First-principles data

LAK predicts that SrGaGeH (P3m1, trigonal) has a hole conductivity effective mass (directional harmonic mean) of 0.101 m_0.
DFT-PBEsol predicts that TlSe-type TlInS2 (I4/mcm) has a hole conductivity effective mass (directional harmonic mean) of 0.500 m_0, a modulus of rigidity (Hill average) of 15.22 GPa, a Young's modulus E in the Hill approximation of 39.55 GPa, a stiffness matrix element C11 of 52.45 GPa and a stiffness matrix element C12 of 16.93 GPa.
DFT-PBEsol gives antifluorite disodium selenide (Fm-3m, cubic) (remark: doubtful) a hole conductivity effective mass (directional harmonic mean) of 0.731 m_0.
DFT-PBE gives ordered Mg0.5Zn0.5O (P4/mmm, tetragonal) (+3% shear strain between [001] and [100]) (remark: doubtful) a hole conductivity effective mass (directional harmonic mean) of 0.759 m_0.
WC predicts that antifluorite sodium monoxide (at 10 GPa) (remark: doubtful) has a hole conductivity effective mass (directional harmonic mean) of 5.602 m_0.
GLLB-SC gives ZnSiN2 (zinc silicon nitride) (P3m1, trigonal) (-1% biaxial strain in the (10-10) plane) a hole conductivity effective mass (directional harmonic mean) of 0.967 m_0.
DFT-PBEsol gives ordered BaTe0.25Se0.75 (Pm-3m, cubic) a hole conductivity effective mass (directional harmonic mean) of 0.408 m_0, a modulus of rigidity (Hill average) of 21.22 GPa, a Young's modulus E in the Hill approximation of 53.54 GPa, a max. Γ phonon freq. (computed cell) of 133.2 1/cm, a ΔH_mix relative to BaSe (Fm-3m) and BaTe (Fm-3m) of 28.48 meV per atom and a Poisson's ratio (Voigt–Reuss–Hill average) of 0.262.
DFT-PBE gives CaF2 (calcium difluoride) (Fm-3m, cubic) a hole conductivity effective mass (directional harmonic mean) of 2.041 m_0.